Calculated properties

r2SCAN ΔSCF on r2SCAN+rVV10 geometries gives a surface Al atom (bonded to F and 3 N; 1.7 Å below the adsorbate-free surface's top heavy atom; one of 4 alike) beside reacted SiCl4 (split into Cl3Si (on F) and Cl (on Al)) on partially F-terminated AlN(0001) (three F to every four top Al atoms) (θ = 1.00 nm⁻²) (remark: its lab check passed, but had no case like this; the slab has an unscreened polarization field; other products may be lower) a final-state (screening) part of the Al 2p3/2 shift (relative to the substrate's own line) of 0.41 eV.